DFT results

Q: What does LDA give for Y2Ti2Ga2B (C2/m)?
A: The density of states within about 0.4 eV of the Fermi level is 1.013 states/eV per atom.

Task: estimate the TASK result for Y2FePt3Si4 (C222).
Answer: density of states within about 0.4 eV of the Fermi level 0.344 states/eV per atom